DFT results

Pb3Mg2S3Se2 (R3m) by OFR2 → ΔEf -0.9 eV per atom
β-aluminum titanate (Cmcm), +2% uniaxial strain along [001] by DFT-r2SCAN → computed Eg^dir 3.766 eV
BiKLiRb (P2₁/m) by SCAN → V/N 39 A^3/atom
Al₃As₄GaIn₂P₂ (Cm), at 2 GPa by DFT-PBEsol → lowest q = 0 optical phonon frequency ν_opt (minus sign if imaginary) 30.05 cm⁻¹
CHfInTa (P3̄m1) by DFT-r2SCAN → phonon resistivity ρph perpendicular to c at T = 300 K 31.48 uOhm cm, phonon contribution to the c-axis resistivity at 300 K 79.60 uOhm cm, total EPC strength λ 0.307, electron mean free path λ (300 K) 9.323 nm
Al₂Ga₂N₅Sc (R3m), +1% biaxial strain in the (0001) plane, other dimensions held by evGW0@r2SCAN → computed band gap 3.9 eV
Br₆CaSn₂ (R3̄m), on the lattice of CaPb2Br6 by PBE0 → computed band gap 3.4 eV
Au₂MoTa (Cmmm) by PET-OMAD-S (machine-learned potential) → V/N 16 A^3/atom